Simulation summary

ωB97M-V//ωB97X-D3(BJ) predicts that dissociative electron attachment to gas-phase MoCl$_{5}$(NH$_{2}$) producing MoCl$_{5}$⁻ and NH$_{2}$ (remark: not checked against measurements; far from the other functionals) has a thermochemical threshold energy at 0 K of -3.16 eV.
RPBE gives the Σ39 (752)[-111] symmetric tilt grain boundary in CsCl-type IrAl (remark: not checked against measurements) a grain boundary energy of 1.217 J/m².
rev-vdW-DF2 gives NiI$_{2}$(ads) → NiI(ads) + I(ads) on the Ni(111) surface (remark: this method missed its lab check; the saddle has no imaginary mode on a rigid slab) an activation barrier from the adsorbed reactant of 0.35 eV.
HSE06 gives In$_{\mathrm{Zr}}$ in monoclinic ZrO$_{2}$ (P2$_{1}$/c) (total magnetic moment 1 μB for q = 0 and 0 μB for q = -1) (remark: the same atoms are lower as another defect; such energies were too low in their lab check) a vertical emission energy if radiative (electron capture at charge 0) of 3.16 eV.